Calculated properties

At the harmonic transition-state theory on RPBE//rev-vdW-DF2 level, the CHNH₂_ads → NH₂_ads + CH_ads step on the Ru/Si-terminated surface of CsCl-type RuSi(110) shows a log10 of the forward rate constant in s⁻¹ (200 °C) of -3.8, a log10 of the forward rate constant in s⁻¹ (300 °C) of -1.0, a log10 of the forward rate constant in s⁻¹ (400 °C) of 0.9 and a log10 of the backward rate constant in s⁻¹ (300 °C, per site at unit coverages) of 2.6.
At the HSE level, a Si substitutional on N (SiN) in cubic BN [F4̄3m, cubic] (net charge -1 e) shows a distance from Si to B (the 4 nearest B) of 1.78 Å and a stretching force constant between Si and B (the 4 nearest B) of 28.4 eV/Å².
According to ωB97M-V/SMD//B3LYP-D4, the aqueous cleavage of the Y-O bond of Y(OH)F(H2O)-OY(OH)2(H2O) (a cluster model of Y2O3) by OH⁻ (3 further explicit waters, etchant at 1 mol/L, hydrolysis) (remark: this method missed its lab check; the metal has fewer neighbors than in many solids, so may react far more easily than its film; the metal may hold too few waters; ωB97M-V's barriers on metals are below measured ones; forms with a further bridge, which can be much lower, were left out) has a gas-phase electronic part of the Gibbs energy barrier at 25 °C of 20.3 kJ/mol, a continuum solvation part of the Gibbs energy barrier at 25 °C of 19.4 kJ/mol, a zero-point part of the Gibbs energy barrier at 25 °C of -0.3 kJ/mol, a thermal enthalpy part of the Gibbs energy barrier at 25 °C of -3.3 kJ/mol and an entropic (-TΔS) part of the Gibbs energy barrier at 25 °C of 6.0 kJ/mol.
According to r2SCAN+rVV10, Pca2₁ Hf₀.₂₅Zr₀.₇₅O₂ with 6.25% Ce on the cation sites (zero pressure, single Zr₂₃Hf₇Ce₂O₆₄ SQS realization, uniform (no nucleation or domain walls) switching through the tetragonal phase) has a mean travel of the anions relative to the cations of 0.560 Å and an effective charge of an anion over its travel of -1.96 e.